## Ni5Ga6 (No. 71), (001) surface plane, 11.9 Å thin film
GAM results
remark: doubtful: it includes the strain energy of another functional's geometry
surface energy per unit area: 1.49 J/m2

## MgCdZn2Te4 (No. 156), (11-20) surface plane, 8.8 Å thin film
vdW-DF2 results
remark: doubtful: it includes the strain energy of another functional's geometry
surface energy per unit area: 0.24 J/m2

## FrInO2 (I-42d), (110) surface, 15.7 Å film
hybrid DFT (HSE06) results
surface energy per unit area: 0.67 J/m2

## BaCa2Sn (No. 63), (110) surface plane, 9.5 Å thin film
PET-OMat-S (machine-learned potential) results
surface energy per unit area: 0.50 J/m2

## Pd3Zn2Al2 (R-3m), (10-11) surface, 10.8 Å film
DFT (PBEsol) results
surface energy per unit area: 1.66 J/m2

## Sc2HfIn3 (No. 123), (101) surface plane, 12.2 Å thin film
hybrid DFT (HSE06) results
remark: doubtful: it includes the strain energy of another functional's geometry
surface energy per unit area: 1.33 J/m2

## Mg2SeTe (No. 160), (11-20) surface plane, 6.6 Å thin film
DFT (PBEsol) results
surface energy per unit area: 0.42 J/m2

## Ba2AlSiP (P21/m), (010) surface, 17.3 Å film
optPBE-vdW results
remark: doubtful: it includes the strain energy of another functional's geometry
surface energy per unit area: 0.80 J/m2

## Ca6GaAl (I4/mmm), (100) surface, 5.2 Å film
vdW-DF3-opt1 results
remark: doubtful: it includes the strain energy of another functional's geometry
surface energy per unit area: 0.64 J/m2

## CuCd2InS4 (No. 121), (100) surface plane, 5.6 Å thin film
PET-OMat-S (machine-learned potential) results
surface energy per unit area: 0.73 J/m2

## TiNbPdZn (No. 99), (110) surface plane, 7.9 Å thin film
vdW-DF-cx results
remark: doubtful: it includes the strain energy of another functional's geometry
surface energy per unit area: 2.19 J/m2

## Mg2Ir2Si (No. 127), (100) surface plane, 9.1 Å thin film
hybrid DFT (HSE06) results
remark: doubtful: it includes the strain energy of another functional's geometry
surface energy per unit area: 2.02 J/m2

## La2Pt2SbP (No. 156), (11-20) surface plane, 4.4 Å thin film
DFT (r2SCAN) results
surface energy per unit area: 0.96 J/m2

## η-Ti3N2 (No. 166), (11-20) surface plane, 4.5 Å thin film
PET-MAD-S 1.6 (machine-learned potential) results
surface energy per unit area: 2.91 J/m2

## magnesium cyanamide (MgCN2) (No. 166), (10-10) surface plane, 7.5 Å thin film
SCAN+rVV10 results
remark: doubtful: it includes the strain energy of another functional's geometry
surface energy per unit area: 1.67 J/m2

## Ir2Rh (No. 71), (001) surface plane, 8.1 Å thin film
r²SCAN+SOC results
remark: doubtful: it includes the strain energy of another functional's geometry
surface energy per unit area: 3.26 J/m2

## YPtZnAl2 (No. 107), (100) surface plane, 12.2 Å thin film
rev-vdW-DF2 results
remark: doubtful: it includes the strain energy of another functional's geometry
surface energy per unit area: 1.57 J/m2

## KF (Pm-3m), (110) surface, 6.7 Å film
DFT (r2SCAN) results
surface energy per unit area: 0.38 J/m2

## Fe3Co2 (No. 139), (001) surface plane, 7.0 Å thin film
DFT (PBEsol) results
surface energy per unit area: 3.03 J/m2

## HgZnSeTe (No. 31), (100) surface plane, 6.4 Å thin film
TM results
remark: doubtful: it includes the strain energy of another functional's geometry
surface energy per unit area: 0.26 J/m2

## V2In (No. 139), (110) surface plane, 4.5 Å thin film
DFT (PBEsol) results
surface energy per unit area: 1.81 J/m2

## Sr3RhIn3Sn2 (No. 189), (10-10) surface plane, 13.3 Å thin film
HISS results
remark: doubtful: it includes the strain energy of another functional's geometry
surface energy per unit area: 0.69 J/m2

## Sc4HfAl2 (No. 166), (0001) surface plane, 21.8 Å thin film
optB88-vdW results
remark: doubtful: it includes the strain energy of another functional's geometry
surface energy per unit area: 1.30 J/m2

## BaAgCrTe3 (No. 11), (001) surface plane, 9.5 Å thin film
vdW-DF2 results
remark: doubtful: it includes the strain energy of another functional's geometry
surface energy per unit area: 0.23 J/m2

## Pd5In2Ge (No. 55), (100) surface plane, 14.0 Å thin film
DFT (r2SCAN) results
surface energy per unit area: 1.04 J/m2

## Ag2CuAl4 (No. 44), (010) surface plane, 9.6 Å thin film
r²SCAN+D3(BJ)-ATM results
remark: doubtful: the cell's symmetry or starting geometry may have kept it from a lower structure
surface energy per unit area: 1.29 J/m2

## Y4NbN5 (No. 79), (100) surface plane, 11.2 Å thin film
PET-OMAD-S (machine-learned potential) results
remark: doubtful
surface energy per unit area: 1.70 J/m2

## Y2ScAu (No. 44), (010) surface plane, 12.7 Å thin film
DFT (r2SCAN) results
surface energy per unit area: 1.04 J/m2

## MgSiPAs (Cc), (010) surface, 4.1 Å film
hybrid DFT (HSE06) results
surface energy per unit area: 0.66 J/m2

## SrCuIn3 (No. 107), (100) surface plane, 9.0 Å thin film
DFT (r2SCAN) results
surface energy per unit area: 0.77 J/m2

## CaTl3 (Pm-3m), (311) surface, 5.7 Å film
hybrid DFT (HSE06) results
remark: doubtful: it includes the strain energy of another functional's geometry
surface energy per unit area: 0.43 J/m2

## CsTlO2 (No. 166), (11-20) surface plane, 7.1 Å thin film
hybrid DFT (HSE06) results
surface energy per unit area: 0.06 J/m2